First-principles data

compound; space group; case; theory; remark; result
Hf(OMe)4 adsorbed on bare Ru(0001); -; coverage 0.99 per nm², intact; rev-vdW-DF2; "the same calculation in r2SCAN+rVV10 missed its lab check; counts from the monomer, though the vapour can be largely dimers"; adsorption energy (negative if bound) -2.40 eV
O in place of N at the 180° domain wall on (21-30) in wurtzite AlN; -; an IDB* with a kink every 2½ cells, whose step moves those kinks, at +2% biaxial strain across the polar axis, charge +1, one defect per 82 Å² of wall; r2SCAN+rVV10; "not checked against measurements; uncorrected for its images' field, which can attract the wall"; "binding energy to the wall (positive if they attract) 0.121 eV; size of its energy difference between the two domains 0.000 eV"
amorphous-phase Al3O3N; -; reaction Al-O + H2O → Al-OH + H-O of one molecule with one Al-O bond, at one 1.79 Å bond picked as typical, with the attacked Al bonded to 2 O and 2 N, and the leaving O to 3 Al at angles of 89° and 131° to the bond, at the transition state; r2SCAN+rVV10; "a learned potential made the glass; the attacked bond doesn't fully break"; "Bader charge of the attacked Al 2.46 e; Bader charge of the leaving O -1.61 e; Bader charge of the molecule's O -1.43 e; Bader charge of the transferred H 0.63 e"
amorphous Al2O3 with a surface OH density of 7.2 nm⁻²; -; "C atom (in C3H7Cl2Si; bonded to 2 H and 2 C) of reacted Si(nPr)Cl3 (split into C3H7Cl2Si (on O) and Cl (with no bond to the surface)), coverage 0.90 per nm²"; PBEsol ΔSCF on r2SCAN+rVV10 geometries; "its lab check passed, but had no case like this; one small patch, and a learned potential made the glass; the surface is metastable, as it has a lower form; other products may be lower"; core-level C 1s binding energy (from the vacuum level of the adsorbate-free surface, calibrated to one measured line) 290.06 eV
isolated system of one neutral silicon atom and one neutral chromium atom; -; lowest electronic state found, classical scattering by the repulsive part of the potential, by centre-of-mass energy; scalar-relativistic MP2; "not checked against measurements; less sure, as one determinant describes the pair poorly"; "momentum-transfer cross section (at 300 eV) 1.80 Å²; momentum-transfer cross section (at 1000 eV) 0.824 Å²; momentum-transfer cross section (at 3000 eV) 0.371 Å²"
the reaction SiOC(CH3)(CHC(CH3)(O))* → acac* + Si* on Rh(211); -; acac: acetylacetonate; optB88-vdW//rev-vdW-DF2; the same calculation in rev-vdW-DF2 missed its lab check; activation barrier from the adsorbed reactant 0.90 eV
H-saturated Si0.5Ge0.5(100)-(2×1) with one H per dimerized surface atom; -; "band of the rock of CH3 bonded to Si (the highest in wavenumber of 3 such; 3 modes per cell) at the reacting site after the step Si-H* + SiMe3(NMe2) → Si-SiMe3* + HNMe2, 1.2 nm² cell"; GGA-PBEsol; "not checked against measurements; one random arrangement of the alloy; the product may have lower forms; rough, from few k-points"; infrared intensity (per cell, summed over both in-plane directions) 240 km/mol
low-density non-crystalline InGaZnO4 (mass density 5.24 g/cm³); -; "O atom (bonded to 2 Ga and 1 Zn; 3.86 Å from the defect) at an O vacancy holding two H (charge +2; as one H on metal and a hydroxyl; the missing O was bonded to 2 In and 2 Zn; nearest metals Zn at 1.9 Å, Zn at 2.0 Å, In at 2.3 Å, In at 2.7 Å and Ga at 3.5 Å)"; r²SCAN; "such values missed their lab check; a learned potential made the glass"; "quadrupole coupling C_Q of ¹⁷O 5.74 MHz; field-gradient asymmetry η 0.52"
short-circuited Ru(0001)/Hf0.5Zr0.5O2(111)/Ru(0001) capacitor with a polar Pca2_1 film; -; 6 cation planes thick, ordered alloy, hcp Ru strained to fit the film, abrupt single-domain model, polarization counted from cubic fluorite, with La in place of all the outermost cations and 1/2 O removed for each outermost cation at its top interface, polarized toward the top interface, at the interface that the polarization points away from; r2SCAN+rVV10; not checked against measurements; "distance from the film's outermost cations to the electrode's first plane 2.89 Å; buckling of the electrode's first plane 0.15 Å; Bader charge of the nearer half of the electrode 1.36 e/nm²; mean Bader charge of the film's outermost O -1.24 e; greatest height of the film's O beyond its outermost cations 0.98 Å"
tetragonal (P42/nmc) Hf0.5Zr0.5O2 with Sn on 12.5% of the cation sites; -; stress-free, one quasi-random Hf14Zr14Sn4O64 cell; LDA; the same calculation in r2SCAN+rVV10 missed its lab check; energy relative to the polar Pca21 phase 37.1 meV per formula unit
gas-phase reaction InH2(OiPr) → InH(OiPr) + H; -; -; a collision-limit estimate on ωB97M-V//PBE0-D3(BJ); not checked against measurements; "log10 of an upper bound on the high-pressure rate constant in s⁻¹ (200 °C) -16.0; log10 of an upper bound on the high-pressure rate constant in s⁻¹ (300 °C) -10.4; log10 of an upper bound on the high-pressure rate constant in s⁻¹ (400 °C) -6.4"
orthorhombic NiSi; Pnma, orthorhombic; isolated 0.56 nm thick (001) slab, 8 atomic layers, both faces Si-terminated and cut 0.59 Å above the next Ni layer; RPBE on rescaled r2SCAN geometries; this method missed its lab check on elements' work functions; work function 4.22 eV
electron-impact dissociative attachment of GaHI gas forming GaI and H⁻; -; -; B2GP-PLYP-D3(BJ)//ωB97X-D3(BJ); not checked against measurements; thermochemical threshold energy at 0 K 0.47 eV
CH3N(C)CHCH on Al/Co-terminated CoAl(110); -; -; optB88-vdW//rev-vdW-DF2; "the same calculation in rev-vdW-DF2 missed its lab check; the program warned about an electronic state"; formation energy (against CH4(g), NH3(g) and H2(g)) 3.87 eV
the aqueous cleavage of the Ga-O bond of Ga(OH)2(H2O)-OGa(OH)2(H2O) (a cluster model of Ga2O3) by two HF; -; 3 further explicit waters, etchant at 1 mol/L, its parts already together, a path on which the metal first binds the new group; r2SCAN-D4/SMD//B3LYP-D4; "this method missed its lab check; includes the metal's uptake of water; the metal may hold too few waters; forms with a further bridge, which can be much lower, were left out"; "Gibbs energy of the reactant complex relative to the separated reactants (25 °C) -31.2 kJ/mol; Gibbs energy of the first transition state relative to the separated reactants (Ga-F forms, 25 °C) -6.6 kJ/mol; Gibbs energy of the first intermediate relative to the separated reactants (with the bond whole and a new group other than water on the metal, 25 °C) -49.5 kJ/mol; Gibbs energy of the second transition state relative to the separated reactants (Ga-F forms, 25 °C) -20.8 kJ/mol; Gibbs energy of the second intermediate relative to the separated reactants (with the bond whole and a new group other than water on the metal, 25 °C) -74.3 kJ/mol; Gibbs energy of the third transition state relative to the separated reactants (Ga-O breaks, 25 °C) -33.3 kJ/mol"
diamond (C); -; ruthenium at a substitutional site, neutral, 1e20 defects/cm³; r2SCAN + T-matrix and Boltzmann transport; this method missed its lab check; "lattice thermal conductivity at 200 K 734 W/(m K); lattice thermal conductivity at 400 K 494 W/(m K); lattice thermal conductivity at 600 K 436 W/(m K)"